## tetragonal CdZnO₂ (P4̄m2), -2.4% (001) biaxial strain
PET-MAD-S 1.6 (machine-learned potential) results
volume: 13.7 Å³/atom

## rhombohedral Si₅Ge₂Sn₃ (R3m), -1.5% (0001) biaxial strain
PBEsol results
remark: doubtful
density of states within about 0.2 eV of the Fermi level: 0.178 states/eV per atom
energy relative to the unstrained cell: 5.302 meV/atom

## PbSi7C4Ge4 (P3m1), at 2.5 GPa
PET-OMat-S (machine-learned potential) results
volume: 15.4 Å³/atom

## SnTe, sheet
PBEsol results
ionization energy: 4.04 eV

## LaTiO3 (P-3m1)
PBE results
lattice constant a: 3.695 Å
lattice constant c: 11.31 Å
density: 5.830 g/cm³
mean distance to the nearest neighbour: 2.181 Å
shortest distance from Ti to its first shell of neighbours: 1.947 Å
longest distance from Ti to its first shell of neighbours: 2.166 Å

## orthorhombic Mn₃FeGe₂O₈ (Imma)
PBE+U results
net moment: 0.07 μB/atom

## rhombohedral CdCuSn₂O₆ (R3)
HSE06 results
theoretical band gap: 0.00 eV

## CdSiMoO6 (P312)
vdW-DF-C09 results
shear modulus (Hill average): 56.43 GPa
Young's modulus (Hill average): 150.3 GPa
elastic constant C11: 303.9 GPa
elastic constant C12: 167.2 GPa
elastic constant C13: 89.37 GPa

## tetragonal AuPS₄ (I4̄)
PET-OMAD-S (machine-learned potential) results
remark: doubtful: it relaxed to a cell whose proportions differ from the given one's by over 8%
elastic constant C44: 21.09 GPa
Poisson's ratio (Hill average): 0.226
longitudinal speed of sound in a polycrystal: 3.220 km/s
transverse speed of sound in a polycrystal: 1.915 km/s
elastic Debye temperature: 227.0 K

## WHfSe4 (P3m1)
r²SCAN+rVV10 results
density of states within about 0.2 eV of the Fermi level: 0.269 states/eV per atom

## monoclinic Y₂ScInN₄ (P2/m)
AM05 results
mean electron mass: 0.26 m_e

## monoclinic ReMn₂Cu₃Al₆ (C2/m)
PBE results
energy of formation: -0.22 eV/atom